First-principles data

compound  theory  remark  result
doubly H-occupied O vacancy in amorphous indium gallium zinc oxide (In:Ga:Zn = 5:1:6)  HSE06 (relaxed in HSE06)  a learned potential made the glass; not checked against measurements  standard deviation over sites of the reaction energy per H of filling the vacancy from H2 gas (charge 0 when empty and 0 when filled, Fermi level at the conduction band minimum) 0.20 eV; standard deviation over sites of the reaction energy per H of filling the vacancy from H2 gas (charge +2 when empty and 0 when filled, Fermi level at the conduction band minimum) 0.17 eV
O vacancy with one H inside, in amorphous InZnO (cation ratio In:Zn = 1:2)  DD-PBE0  a learned potential made the glass; not checked against measurements  standard deviation over sites of the reaction energy per H of filling the vacancy from H2 gas (charge 0 when empty and +1 when filled, Fermi level at the conduction band minimum) 0.36 eV; standard deviation over sites of the reaction energy per H of filling the vacancy from H2 gas (charge +2 when empty and +1 when filled, Fermi level at the conduction band minimum) 0.42 eV
doubly H-occupied O vacancy in amorphous indium gallium zinc oxide (In:Ga:Zn = 2:1:3)  r²SCAN  a learned potential made the glass; not checked against measurements  standard deviation over sites of the reaction energy per H of filling the vacancy from H2 gas (charge 0 when empty and 0 when filled, Fermi level at the conduction band minimum) 0.34 eV; standard deviation over sites of the reaction energy per H of filling the vacancy from H2 gas (charge +2 when empty and 0 when filled, Fermi level at the conduction band minimum) 0.25 eV
doubly H-occupied O vacancy in amorphous indium gallium zinc oxide (In:Ga:Zn = 1:2:1)  HSE06  a learned potential made the glass; not checked against measurements  standard deviation over sites of the reaction energy per H of filling the vacancy from H2 gas (charge 0 when empty and 0 when filled, Fermi level at the conduction band minimum) 0.13 eV; standard deviation over sites of the reaction energy per H of filling the vacancy from H2 gas (charge +2 when empty and 0 when filled, Fermi level at the conduction band minimum) 0.27 eV
H_O (one H on an O site) in amorphous In-Ga-Zn oxide with In:Ga:Zn = 2:3:1  HSE06  a learned potential made the glass; not checked against measurements  standard deviation over sites of the reaction energy per H of filling the vacancy from H2 gas (charge 0 when empty and +1 when filled, Fermi level at the conduction band minimum) 0.40 eV; standard deviation over sites of the reaction energy per H of filling the vacancy from H2 gas (charge +2 when empty and +1 when filled, Fermi level at the conduction band minimum) 0.55 eV
H_O (one H on an O site) in amorphous In-Ga-Zn oxide with In:Ga:Zn = 1:1:2  HSE06  a learned potential made the glass; not checked against measurements  standard deviation over sites of the reaction energy per H of filling the vacancy from H2 gas (charge 0 when empty and +1 when filled, Fermi level at the conduction band minimum) 0.35 eV; standard deviation over sites of the reaction energy per H of filling the vacancy from H2 gas (charge +2 when empty and +1 when filled, Fermi level at the conduction band minimum) 0.48 eV
V_O filled by two H in amorphous In2O3  HISS  a learned potential made the glass; not checked against measurements  standard deviation over sites of the reaction energy per H of filling the vacancy from H2 gas (charge 0 when empty and 0 when filled, Fermi level at the conduction band minimum) 0.16 eV; standard deviation over sites of the reaction energy per H of filling the vacancy from H2 gas (charge +2 when empty and 0 when filled, Fermi level at the conduction band minimum) 0.21 eV
an O vacancy holding one H in amorphous InGaZnO4 (cooled at 3 K/ps)  r²SCAN  a learned potential made the glass; not checked against measurements  standard deviation over sites of the reaction energy per H of filling the vacancy from H2 gas (charge 0 when empty and +1 when filled, Fermi level at the conduction band minimum) 0.36 eV; standard deviation over sites of the reaction energy per H of filling the vacancy from H2 gas (charge +2 when empty and +1 when filled, Fermi level at the conduction band minimum) 0.60 eV
H_O (one H on an O site) in amorphous In-Ga-Zn oxide with In:Ga:Zn = 10:1:1  DD-PBE0  a learned potential made the glass; not checked against measurements  standard deviation over sites of the reaction energy per H of filling the vacancy from H2 gas (charge 0 when empty and +1 when filled, Fermi level at the conduction band minimum) 0.35 eV; standard deviation over sites of the reaction energy per H of filling the vacancy from H2 gas (charge +2 when empty and +1 when filled, Fermi level at the conduction band minimum) 0.35 eV
O vacancy that has trapped two H in amorphous Ga–Zn oxide of composition Ga:Zn = 5:1  r²SCAN  a learned potential made the glass; not checked against measurements  standard deviation over sites of the reaction energy per H of filling the vacancy from H2 gas (charge 0 when empty and 0 when filled, Fermi level at the conduction band minimum) 0.30 eV; standard deviation over sites of the reaction energy per H of filling the vacancy from H2 gas (charge +2 when empty and 0 when filled, Fermi level at the conduction band minimum) 0.28 eV
H_O (one H on an O site) in amorphous In-Sn-Zn oxide with In:Sn:Zn = 3:1:2  DD-PBE0  a learned potential made the glass; not checked against measurements  standard deviation over sites of the reaction energy per H of filling the vacancy from H2 gas (charge 0 when empty and +1 when filled, Fermi level at the conduction band minimum) 0.38 eV; standard deviation over sites of the reaction energy per H of filling the vacancy from H2 gas (charge +2 when empty and +1 when filled, Fermi level at the conduction band minimum) 0.40 eV
doubly H-occupied O vacancy in amorphous indium gallium zinc oxide (In:Ga:Zn = 3:1:2)  HSE06 (relaxed in HSE06)  a learned potential made the glass; not checked against measurements  standard deviation over sites of the reaction energy per H of filling the vacancy from H2 gas (charge 0 when empty and 0 when filled, Fermi level at the conduction band minimum) 0.25 eV; standard deviation over sites of the reaction energy per H of filling the vacancy from H2 gas (charge +2 when empty and 0 when filled, Fermi level at the conduction band minimum) 0.23 eV
an O vacancy holding one H in amorphous Ga-Zn oxide (Ga:Zn = 1:5)  HSE06 (relaxed in HSE06)  a learned potential made the glass; not checked against measurements  standard deviation over sites of the reaction energy per H of filling the vacancy from H2 gas (charge 0 when empty and +1 when filled, Fermi level at the conduction band minimum) 0.28 eV; standard deviation over sites of the reaction energy per H of filling the vacancy from H2 gas (charge +2 when empty and +1 when filled, Fermi level at the conduction band minimum) 0.51 eV
O vacancy that has trapped two H in amorphous In–Ga oxide of composition In:Ga = 1:1  DD-PBE0  a learned potential made the glass; not checked against measurements  standard deviation over sites of the reaction energy per H of filling the vacancy from H2 gas (charge 0 when empty and 0 when filled, Fermi level at the conduction band minimum) 0.19 eV; standard deviation over sites of the reaction energy per H of filling the vacancy from H2 gas (charge +2 when empty and 0 when filled, Fermi level at the conduction band minimum) 0.41 eV
O vacancy with one H inside, in amorphous GaZnO (cation ratio Ga:Zn = 1:1)  HSE06 (relaxed in HSE06)  a learned potential made the glass; not checked against measurements  standard deviation over sites of the reaction energy per H of filling the vacancy from H2 gas (charge 0 when empty and +1 when filled, Fermi level at the conduction band minimum) 0.28 eV; standard deviation over sites of the reaction energy per H of filling the vacancy from H2 gas (charge +2 when empty and +1 when filled, Fermi level at the conduction band minimum) 0.56 eV
O vacancy with one H inside, in amorphous InGaO (cation ratio In:Ga = 3:1)  HSE06  a learned potential made the glass; not checked against measurements  standard deviation over sites of the reaction energy per H of filling the vacancy from H2 gas (charge 0 when empty and +1 when filled, Fermi level at the conduction band minimum) 0.22 eV; standard deviation over sites of the reaction energy per H of filling the vacancy from H2 gas (charge +2 when empty and +1 when filled, Fermi level at the conduction band minimum) 0.49 eV